First-principles data

Crystal	Space group	Theory	Result
Ca2HfSnN4	P2/m, #10	r2SCAN	root-mean-square displacement of tin atoms along a at 298 K 0.063 Å; b-axis RMS displacement of Sn at 298 K 0.054 Å; u_rms,∥c(Sn, 298 K) 0.067 Å; root-mean-square displacement of nitrogen atoms along a at 298 K 0.068 Å; b-axis RMS displacement of N at 298 K 0.065 Å; u_rms,∥c(N, 298 K) 0.067 Å
CaPO3F·2H2O	P-1, #2	r²SCAN+rVV10	root-mean-square displacement of calcium atoms along a at 298 K 0.100 Å; b-axis RMS displacement of Ca at 298 K 0.105 Å; u_rms,∥c(Ca, 298 K) 0.100 Å; root-mean-square displacement of hydrogen atoms along a at 298 K 0.187 Å; b-axis RMS displacement of H at 298 K 0.180 Å; u_rms,∥c(H, 298 K) 0.170 Å